Q: What does r²SCAN+rVV10 give for orthorhombic BeSiN2?
A: The average electron effective mass is 0.48 m_e.

Task: estimate the r²SCAN+rVV10 result for orthorhombic BaYCuTe3 (Cmcm, No. 63).
Answer: average electron effective mass 0.51 m_e

Q: What does HSE06 with spin-orbit coupling where it matters, over all directions give for orthorhombic Bi3NbO7 (C222_1, No. 20)?
A: The average electron effective mass is 0.78 m_e.

Task: estimate the HSE06 with spin-orbit coupling where it matters, over all directions result for monoclinic CaAl2O4 (P2_1/m, No. 11).
Answer: average electron effective mass 0.78 m_e

Q: What does r²SCAN+U+rVV10, without spin-orbit coupling, over all directions give for perovskite InCrO3?
A: The average electron effective mass is 0.36 m_e.

Q: What does r²SCAN, without spin-orbit coupling, over all directions give for monoclinic MgTeO4 (P2_1/c, No. 14)?
A: The average electron effective mass is 0.46 m_e.

Q: What does HSE06 with spin-orbit coupling where it matters, over all directions give for Bi3TaO7 (C2221)?
A: The average electron effective mass is 1.69 m_e.

Task: estimate the HSE06 with spin-orbit coupling where it matters, over all directions result for 4H-SiC (P63mc).
Answer: average electron effective mass 0.36 m_e
In the lab, SiC (P63mc) shows an electron mass of 0.4 m_e (4H, per valley with 3 valleys, used for Richardson constant on (0001)).

Task: estimate the HSE06 with spin-orbit coupling where it matters, over all directions result for aragonite (CaCO3).
Answer: average electron effective mass 1.02 m_e

Q: What does HSE06 with spin-orbit coupling where it matters, over all directions give for scheelite-type PbWO4 (I4_1/a, No. 88)?
A: The average electron effective mass is 1.15 m_e.

Task: estimate the HSE06 with spin-orbit coupling where it matters, over all directions result for triclinic ordered YGa1.5Al1.5B4O12 (P1, No. 1).
Answer: average electron effective mass 1.74 m_e

Task: estimate the r²SCAN, over all directions result for cubic Cs2AgBiF6 (Fm-3m, No. 225).
Answer: average electron effective mass 0.79 m_e

Task: estimate the r²SCAN, without spin-orbit coupling, over all directions result for monoclinic KLaSiS4 (P2_1, No. 4).
Answer: average electron effective mass 1.77 m_e

Task: estimate the r²SCAN+rVV10 result for tetragonal SrNdAlO4 (I4mm, No. 107).
Answer: average electron effective mass 0.55 m_e

Task: estimate the HSE06 with spin-orbit coupling where it matters, over all directions result for orthorhombic InGa2N3 (Cmc2_1, No. 36).
Answer: average electron effective mass 0.17 m_e

Task: estimate the r²SCAN, without spin-orbit coupling, over all directions result for hexagonal delafossite YCuO2.
Answer: average electron effective mass 0.83 m_e